DFT results

Within SOGGA11, monoclinic Ba6Se4S in C2/m is found to have an energy of mixing from Ba6S5 and Ba6Se5 in the C2/m structure of 0.928 meV/atom.
Within HSE, the (110) surface of Ra2LaOsO6 in Fm-3m (12.2 Å film) (remark: not the ground state) is found to have a largest spin moment on one atom of 1.669 μB.
Within rVV10, rhombohedral niobium molybdenum oxide (Nb2Mo2O11) in R-3m (remark: without LO-TO splitting) is found to have a highest zone-center phonon frequency of 984 cm-1.
Within HSE, the (10-10) surface of D019 WIr3 in P63/mmc (9.5 Å film) is found to have a work function of 5.13 eV.
Within r²SCAN, a neutral nickel vacancy (VNi) (site 2 of 5) in orthorhombic Fe-Co-Pt-Ni compound Fe3Co2Pt2Ni5 in Pmm2 (cell size N_atoms = 48) is found to have a mean outward shift of the defect site's first shell of neighbours of -0.020 Å and a largest shift of a host atom of 0.088 Å.
A neutral bromine vacancy (VBr) in tetragonal InSb2O4Br in P4/mmm (relative to the pure elements, supercell of 32 atoms) was studied in HSE (remark: doubtful: it includes the strain energy of another functional's geometry), where its formation energy equals 2.55 eV.
A neutral sulfur vacancy (VS) in tetragonal scandium indium sulfide (Sc2InS4) in I41/amd (relative to the pure elements, supercell of 28 atoms) was studied in DFT-LDA (remark: doubtful: it includes the strain energy of another functional's geometry), where its formation energy equals 2.87 eV.
Within r²SCAN, Sn substituting for Al in GaAlNP in P-4m2 (1 in 8) is found to have a density of states within about 0.4 eV of the Fermi level of 0.064 states/eV per atom.
Vanadium replacing molybdenum in monoclinic mercury molybdenum oxide (Hg2Mo2O7) in P2/c (1 out of 8) was studied in HSE, where its computed gap between filled and empty levels equals 0.000 eV.
The (001) surface plane of orthorhombic Ir-Pt compound Ir2Pt in Cmcm (slab thickness = 9.6 Å) was studied in PET-OMat-S (machine-learned potential), where its surface energy equals 2.47 J/m2.
The (110) surface plane of tetragonal Mn-Fe-Pt-Ni compound MnFe3PtNi3 in P4mm (slab thickness = 3.7 Å) was studied in HSE (remark: doubtful), where its spin polarisation near the Fermi level equals -7.47 %.
Within OFR2, the (110) surface plane of tetragonal Hf-Pd-Cu compound HfPdCu in P4/mmm (slab thickness = 9.5 Å) (remark: doubtful: it includes the strain energy of another functional's geometry) is found to have a surface energy of 1.72 J/m2.
A neutral lanthanum vacancy (VLa) (next to 3 S and 3 Se) in rhombohedral La8AsSe4S3 in R-3m (relative to the pure elements, supercell of 32 atoms) was studied in r²SCAN (remark: doubtful), where its formation energy equals 2.35 eV.
A neutral strontium antisite on the thallium site (SrTl) (site 2 of 2) in rhombohedral strontium thallium tin chloride (SrTl2SnCl6) in R3 (relative to the pure elements, supercell of 30 atoms) was studied in DFT-LDA (remark: doubtful: it includes the strain energy of another functional's geometry), where its formation energy equals -2.79 eV.
A neutral rhodium antisite on the cobalt site (RhCo) in cubic Rh-Co-Zn-Ga compound RhCoZnGa in F-43m (cell size N_atoms = 32) was studied in GGA-PBEsol, where its density of states within about 0.4 eV of the Fermi level equals 0.563 states/eV per atom.
The (110) surface plane of tetragonal Ag-Cu-Al compound AgCuAl3 in I4mm (slab thickness = 7.9 Å) was studied in mBEEF, where its work function equals 4.53 eV.